{"formula": "IrIn₆", "sg": "P4/mmm", "case": "Cd(In) defect (site 1 of 3), 1-in-24 replacement", "xc": "PBEsol", "DOS near E_F (about ±0.4 eV) [states/eV per atom]": 0.437}
{"formula": "Hf₄SnGe", "sg": "P4/mcc", "case": "Hᵢ⁰ defect, 24-atom host supercell", "xc": "HSE06", "DOS near E_F (about ±0.4 eV) [states/eV per atom]": 0.296}
{"formula": "UNi4Zn", "sg": "F-43m", "case": "Al substituting for Ni, 1 in 16", "xc": "PBEsol", "DOS near E_F (about ±0.4 eV) [states/eV per atom]": 1.453}
{"formula": "Hf₆Fe₅Rh", "sg": "C2/m", "case": "Co(Fe) defect (site 2 of 3), 1-in-10 replacement", "xc": "r2SCAN", "DOS near E_F (about ±0.4 eV) [states/eV per atom]": 0.474, "spin polarization around the Fermi energy [%]": 41.01, "total magnetization of the cell [Bohr magnetons]": 3.815, "highest spin moment of any atom [Bohr magnetons]": 1.270}